Computed values

With PBEsol on r2SCAN+rVV10 geometries, we obtain for a shorted capacitor of tetragonal (P4mm) PbTiO3 (001) between Rh(001) electrodes (16 cation planes thick, ending in TiO2 below and PbO above, fcc Rh strained to fit the film, abrupt single-domain model) (remark: not checked against measurements; carriers spilled into the film in r2SCAN+rVV10, so barriers and fields reflect a pinned band edge, not the interface) a difference in average electron barrier height of the two interfaces (polarization up minus down) of 0.53 eV.

With TASK on r2SCAN+rVV10 geometries, we obtain for a short-circuited W(110)/HfO₂(001)/W(110) capacitor with a polar Pca2_1 film (8 cation planes thick, bcc W strained to fit the film, abrupt single-domain model, polarization counted from cubic fluorite, with 1 O added for each outermost cation at its top interface) (remark: not checked against measurements) a difference in average electron barrier height of the two interfaces (polarization up minus down) of -0.54 eV.

With TASK on r2SCAN+rVV10 geometries, we obtain for a shorted FeCAP made of (001)-oriented Pca21 ZrO₂ and (111)-oriented, titanium-terminated TiN electrodes (8 cation planes thick, rock-salt TiN strained to fit the film, abrupt single-domain model, polarization counted from cubic fluorite, with 1/2 O added and 1/2 H added for each outermost cation at its top interface) (remark: not checked against measurements; a band edge is near the Fermi level in r2SCAN+rVV10, so carriers may spill into the film; electrons in the film probably pin an interface's barrier) a difference in average electron barrier height of the two interfaces (polarization up minus down) of 0.38 eV.

With TASK on r2SCAN+rVV10 geometries, we obtain for a T-phase (P4mm) PbTiO₃ (001) layer between two grounded Al (001) contacts (thickness 16 cation planes, TiO₂ at the lower interface and PbO at the upper, fcc Al at the film's in-plane lattice constant, abrupt interfaces, one domain) (remark: not checked against measurements; carriers spilled into the film in r2SCAN+rVV10, so barriers and fields reflect a pinned band edge, not the interface; an electrode reconstructed; sensitive to the k-mesh) a difference in average electron barrier height of the two interfaces (polarization up minus down) of 0.19 eV.

Calculations on a wurtzite-phase Al₀.₆₇Sc₀.₃₃N (0001) layer between two grounded Ti-terminated TiN (111) contacts (8 cation planes thick, ordered alloy with zigzag chains of the rarer cation, rock-salt TiN strained to fit the film, single domain, with Al in place of the metal of the electrode's first plane at its top interface) with RPBE on r2SCAN+rVV10 geometries (remark: not checked against measurements; the electrode is strained by up to 5.6%; an interface reacted) yield a difference in average electron barrier height of the two interfaces (polarization up minus down) of 0.00 eV and a ΔE (P_up state minus P_down state) of -1.26 J/m².

Calculations on a wurtzite AlN(0001) capacitor with short-circuited Pt(111) electrodes (8 cation planes thick, fcc Pt strained to fit the film, abrupt single-domain model, with 1/3 N added for each outermost cation at its top interface) with RPBE on r2SCAN+rVV10 geometries (remark: not checked against measurements; an electrode reconstructed) yield a difference in average electron barrier height of the two interfaces (polarization up minus down) of 0.19 eV and a ΔE (P_up state minus P_down state) of 0.10 J/m².

With LDA on r2SCAN+rVV10 geometries, we obtain for a T-phase (P4mm) PbZr₀.₅Ti₀.₅O₃ (001) layer between two grounded Rh (001) contacts (16 cation planes thick, ending in (Zr,Ti)O2 below and PbO above, ordered alloy, fcc Rh strained to fit the film, single domain) (remark: not checked against measurements; the electrode is strained by up to 6.0%; an interface reacted) a difference in average electron barrier height of the two interfaces (polarization up minus down) of 0.33 eV and a ΔE (P_up state minus P_down state) of -0.62 J/m².